Within optB88-vdW, the β-NaFeO2-type lithium thioindate (100) surface (slab thickness = 3.4 Å) (remark: doubtful: it includes the strain energy of another functional's geometry) is found to have a surface energy of 0.5 J m⁻².